Formula; Theory; Transition-state Ta–H bond length for the bond being broken [Å]; H–H distance at the transition state (forming bond) [Å]; Magnitude of the imaginary frequency at the transition state in the rigid-slab approximation [cm⁻¹]; net adsorbate charge at the transition state from Bader analysis [e]; Zero-point energy contribution to the forward activation barrier [eV]
reaction of adsorbed TaHCl4 with adsorbed H to form adsorbed TaCl4 and adsorbed H2 on the Al-terminated (110) facet of Al3Ta; rev-vdW-DF2; 2.49; 0.78; 379; -1.54; -0.01